Simulation summary

1. PdTeSe (space group P3m1): PBE+D3(BJ) (remark: doubtful) mean Fermi velocity 5.890 10⁵ m/s
2. TaVC2 (space group P4/mmm): DFT-r2SCAN density of states within about 0.2 eV of the Fermi level 0.490 states/eV per atom, mean Fermi velocity 5.357 10⁵ m/s, shear modulus (Hill average) 222.2 GPa, Young's modulus (Hill average) 542.2 GPa, elastic constant C11 612.5 GPa, elastic constant C12 211.6 GPa
3. trigonal magnesium zinc oxide (MgZn4O5) (space group P3m1), P3m1 ordered phase, 10% dissimilar pairs: MACE-MPA-0 (machine-learned potential) energy relative to the P3m1 order with 20% unlike pairs 1.195 meV/atom
4. hexagonal potassium arsenide (K3As) (space group P63/mmc): GW (G₀W₀@PBE) theoretical band gap 0.48 eV
5. orthorhombic Ti-Al-Nb-Ru compound TiAlNb5Ru7 (space group Amm2), +3% strain along [010], no Poisson relaxation: DFT-PBE (remark: doubtful: the average over energy may be far from the value at the Fermi level itself, and can even change the other way) density of states within about 0.4 eV of the Fermi level 0.777 states/eV per atom
6. FeSi-type RuSi: DFT-PBEsol lowest optical phonon at the zone centre (negative if imaginary) 162.5 cm⁻¹
7. indium gallium telluride (In3GaTe4), atomically thin sheet, +1.5% in-plane biaxial strain: HSE06@PBE electron affinity 4.06 eV
8. Ta2NbW2C5 (space group C2/m), +0.75% uniaxial strain along [001]: PET-OMAD-S (machine-learned potential) energy relative to the unstrained cell 0.414 meV/atom, uniaxial stress, positive in tension 1.765 GPa
9. rhombohedral barium mercury oxide (BaHgO2) (space group R-3m), +2.4% strain along [1-100], no Poisson relaxation: DFT-PBE energy relative to the unstrained cell 2.227 meV/atom, uniaxial stress, positive in tension 1.358 GPa
10. rhombohedral bismuth iron aluminum oxide (Bi2FeAlO6) (space group R3), under +6.75% shear between [1-100] and [0001]: MACE-MPA-0+D3(BJ) (machine-learned potential) energy relative to the unstrained cell 8.176 meV/atom, shear stress 3.135 GPa
11. TiBrCl (space group Fddd): DFT-PBE formation energy -1.03 eV per atom
12. tetragonal lanthanum lutetium scandium oxide (LaLuSc2O6) (space group I-42m): DFT-r2SCAN mean electron effective mass 1.15 electron masses